We ran rev-vdW-DF2 on a (010)-oriented Ti$_{2}$WCu$_{4}$Al surface (P2$_{1}$/m) (8.3 Å film) (remark: doubtful: it includes the strain energy of another functional's geometry) and found that its surface energy σ is 2.14 J m⁻².
We ran HSE06 hybrid DFT on a (010)-oriented Fe$_{11}$Si surface (Cmmm) (5.9 Å film) (remark: doubtful: it includes the strain energy of another functional's geometry) and found that its surface energy σ is 2.27 J m⁻².
We ran HSE06 hybrid DFT on a (001)-oriented V$_{2}$Pd$_{5}$ surface (C2/c) (3.5 Å film) (remark: doubtful: it includes the strain energy of another functional's geometry) and found that its surface energy σ is 1.53 J m⁻².
We ran r2SCAN+rVV10 on the (110) surface of Ir5CuAl4 (P4/mmm) (8.4 Å film) (remark: doubtful: it includes the strain energy of another functional's geometry) and found that its surface energy σ is 2.67 J m⁻².
When a (100)-oriented Ba$_{2}$As surface (I4/mmm) (7.4 Å film) is calculated with HSEsol (remark: doubtful: it includes the strain energy of another functional's geometry), the surface energy σ is 0.45 J m⁻².
We ran PET-OMAD-S (machine-learned potential) on a (110)-oriented Zr$_{2}$TiAu surface (P4/mmm) (6.6 Å film) and found that its surface energy σ is 1.51 J m⁻².
When a (010)-oriented SrYAuSe$_{3}$ surface (P2$_{1}$/m) (6.1 Å film) is calculated with r2SCAN meta-GGA, the surface energy σ is 0.80 J m⁻².
When a (010)-oriented Mg$_{2}$RhNiSb$_{2}$ surface (Ibam) (6.2 Å film) is calculated with r2SCAN meta-GGA, the surface energy σ is 0.66 J m⁻².
When a (010)-oriented Ni$_{5}$Si surface (Pmmn) (10.9 Å film) is calculated with GGA-PBEsol, the surface energy σ is 2.67 J m⁻².
We ran r2SCAN meta-GGA on a (010)-oriented AgSn$_{5}$ surface (Cmmm) (14.7 Å film) and found that its surface energy σ is 0.25 J m⁻².
When the (101) surface of Cu4Al (I4/m) (9.2 Å film) is calculated with PET-OMat-S (machine-learned potential), the surface energy σ is 1.69 J m⁻².
When a (100)-oriented TaNbIn surface (I4mm) (5.2 Å film) is calculated with GGA-PBEsol, the surface energy σ is 2.32 J m⁻².